Simulation summary

Within r²SCAN molecular dynamics, the recoil ejection of GeCl from the surface of Ge(100)-(2×1), with one Cl on each dimer atom (kick 25° from the outward normal at a random open azimuth to the group GeCl as a whole, which has 3 Ge-Ge bonds to the surface and whose Ge lies 2.03 Å below the highest atom, 1.28 nm² cell at 0 K, one trajectory after a recoil of 6.356 eV) is found to have an angle of its flight from the normal (as the GeCl2 comes clear) of 44 degrees, a kinetic energy of its lateral motion (as the GeCl2 comes clear) of 0.41 eV, a kinetic energy of its rotation and vibration (as the GeCl2 comes clear) of 0.36 eV, a kinetic energy of the slab (as the GeCl2 comes clear) of 0.58 eV and a largest displacement in the slab (as the GeCl2 comes clear) of 1.46 Å.